Crystal & System & Functional & Remark & Result \\
\hline
theta-Al₂O₃ & complex of aluminum-site magnesium and an interstitial hydrogen atom (Mg_Al–Hᵢ), charge -1, spin 1/2, on the Al site with 6 O at a mean 1.93 Å, about C1 symmetry, nucleus: O with 3 Al at 1.79 to 1.95 Å and 1 Mg at 2.07 Å, 2.3 Å from the atom with the most spin & hybrid DFT (HSE06) & this charge is never the stable one & Fermi contact hyperfine coupling a_iso of ¹⁷O -30.4 MHz; anisotropic ¹⁷O hyperfine coupling constant b (A∥ = a + 2b) -5.50 MHz; ¹⁷O NQCC 2.37 MHz; η_EFG 0.34; local spin population from Voronoi analysis 0.032 electrons; s-orbital spin population in the atom's PAW sphere 0.004 electrons \\
ferroelectric orthorhombic HfO₂ & hafnium-site magnesium (Mg_Hf), charge -1, spin 1/2, about C1 symmetry, nucleus: O with 3 Hf at 2.05 to 2.15 Å, 2.76 Å from the atom with the most spin & r²SCAN on HSE06 geometries & this charge is never the stable one; the electron may be partly the host's own; in a test radical the isotropic part was over 25% off the all-electron value & Fermi contact hyperfine coupling a_iso of ¹⁷O -6.06 MHz; anisotropic ¹⁷O hyperfine coupling constant b (A∥ = a + 2b) -4.81 MHz \\